amorphous HfO2 with a surface OH density of 6.7 nm⁻², C atom (in C6H17HfN2O; bonded to 2 H, N and C; 2.5 Å above the adsorbate-free surface's top heavy atom) of the adsorbed product of the step O-Hf(NEtMe)3* + H2O → O-Hf(NEtMe)2(OH)* + HNEtMe (earlier: Hf(NEtMe)4 binds at O-H and loses NEtMe as HNEtMe), θ = 0.84 nm⁻² by r2SCAN+rVV10 (remark: one small patch, and a learned potential made the glass; the product may have lower forms) => shortest bond length C-H 1.09 Å, longest bond length C-H 1.10 Å, bond length C-N 1.46 Å, bond length C-C 1.53 Å